Calculated properties

| compound | system | functional | remark | desorption energy of the etch product [eV] |
|---|---|---|---|---|
| fluorinated monoclinic HfO2(-111) surface at a F coverage of 18.3 nm⁻² | reaction Hf(OH)3* + F* → Hf vacancy + HfF(OH)3(g) at a top Hf atom (originally bonded to 6 F; already out on the surface, 6.3 Å from its lattice site), on a reconstructed surface, cell area 1.31 nm² | rev-vdW-DF2//r2SCAN+rVV10 | not checked against measurements; includes a rearrangement of the surface; the surface has many rebuilt forms, and lower ones may exist; the surface is metastable, as it has a lower form | 2.95 |
| ZnF2(110) surface | reaction Zn(OiPr)* + F* → Zn vacancy + ZnF(OiPr)(g) at a top Zn atom (originally bonded to 5 F), 1.65 nm² surface cell | rev-vdW-DF2//r2SCAN+rVV10 | not checked against measurements | 3.65 |
| bare bixbyite Y2O3(111) surface | reaction Y(dmae)3* + 3 H* (on O) → Y vacancy holding 3 H + Y(dmae)3(g) (dmae = 2-dimethylaminoethoxide) at a top Y atom (originally bonded to 5 O), 1.94 nm² surface cell | HSE06-D3(BJ)//r2SCAN+rVV10 | not checked against measurements; a state may be metastable | 6.97 |
| sixfold-coordinated site on the α-AlF3 (01-12) surface | reaction Al(N2H4)* + 3 F* → Al vacancy + AlF3(N2H4)(g) at a top Al atom (originally bonded to 6 F), 1.92 nm² surface cell | ωB97M-V//r2SCAN+rVV10 | not checked against measurements; a state may be metastable | 6.32 |